Simulation summary

crystal	system	method	remark	lowest single-hop barrier (charge 0, the O-O bond passes to another pair of O) [eV]
oxygen interstitial (O_i) in amorphous In-Ga oxide with In:Ga = 1:1	site-averaged value	HSE06 (relaxed in HSE06)	a learned potential made the glass; not checked against measurements; it may sooner change its charge at most sites; a lower hop is often missed	1.24